Calculated properties

With r2SCAN, we obtain for Ge on Cu's site in amorphous Cu50Ta50 (mean over sites) (remark: not checked against measurements; a learned potential made the glass; only 1 site gave a value; sites were chosen for an easy hop of the host's atom) a solute–vacancy binding energy for an adjacent Cu vacancy (positive = attraction) of 0.17 eV and an activation barrier for a jump into an adjacent vacant Cu site of 1.57 eV.

With rev-vdW-DF2, we obtain for the reaction cyclo[CH(SiI)CHCHCHCH]* → cyclo[CH(Si)CHCHCHCH]* + I* on Si/Ti-terminated C54-TiSi2(131) (axes a < b < c) (remark: not checked against measurements) a ΔE_rxn (species adsorbed separately) of -0.76 eV.

Calculations on Zr on Hf's site in HfO2 (space group Pca21) (charge -1, spin 1/2, about C1 symmetry, nucleus: Zr with 7 O at 2.10 to 2.29 Å, part of the defect and with the most spin) with r²SCAN on HSE06 geometries (remark: hardly checked against measurements for such a metal; the electron may be partly the host's own; the orbital term is left out, and may be large; the isotropic part lacks core polarization; in a test radical the isotropic part was over 25% off the all-electron value) yield a Zr-91 spin-dipolar hyperfine constant A_dip (A∥ = A_iso + 2A_dip) of -16.1 MHz.

Calculations on the etch step (*O)(*Si)(*SiCl)SiCl + Cl(g) → (*O)(*SiCl)SiCl2 + *Si• (Cl• breaking the Si-Si back bond; O inserted in one of its back bonds) on Si(100)-(2×1), with one Cl on each dimer atom (1.18 nm² cell) with HSE06-D3(BJ)//r²SCAN+rVV10 with a CCSD(T) cluster correction (remark: not checked against measurements; without the halogen atom's spin-orbit coupling) yield a reactant adsorption energy before reaction (negative means binding) of -0.15 eV and a reaction energy referenced to the separated reactants of -1.89 eV.

Calculations on Si-C bond scission in Si(OSiH3)2(OH)-CH3 (low-k SiCOH cluster model) by aqueous OH⁻ in the presence of N(CH3)4⁺ (associative mechanism, 3 additional explicit waters, preformed etchant complex at 1 mol/L) with r²SCAN-D4/SMD//B3LYP-D4 (remark: this method missed its lab check; B3LYP-D4 and ωB97M-V disagree, so the saddle may be misplaced) yield a ΔG‡ at 25 °C (maximum rise in G from the reactants or any prior minimum) of 141.4 kJ/mol and a base-10 logarithm of the per-bond Eyring rate in s⁻¹ at 25 °C and a pre-associated etchant concentration of 1 mol L⁻¹ of -12.0.

With rev-vdW-DF2, we obtain for Al(CH3)2Cl2 on θ-CuAl2(101), Al/Cu termination a Bader net charge Q_ads of -0.92 e, a work function shift on adsorption at 1 adsorbate per 1.41 nm² of -0.10 eV and a highest harmonic vibrational frequency of the adsorbate of 3015 cm^-1.

With HSE06 ΔSCF on r²SCAN+rVV10 geometries, we obtain for a surface P atom (bonded to 3 In, and to Ti of the adsorbate; 0.3 Å below the adsorbate-free surface's top heavy atom) beside the adsorbed product of the step TiCl4 → TiCl3* + Cl* on pristine InP(110) (at a coverage of 0.68/nm²) (remark: its lab check passed, but had no case like this; the product may have lower forms) an EB(P 2p3/2) (adsorbate-free surface E_vac = 0, calibrated to one experimental line) of 133.75 eV and a P 2p3/2 relative binding energy (substrate line set to zero) of 0.41 eV.

With ωB97M-V with measured sublimation enthalpies and rev-vdW-DF2's formation energy of the solid, we obtain for the reaction Ni(CH2CHCH2)Cp(g) + 4 SiH2I2(g) → NiSi2(s) + CpH(g) + 2 SiI4(g) + 3/2 C2H2(g) + 9/2 H2(g) (remark: this method missed its lab check) a reaction enthalpy at 298 K of 0.73 eV.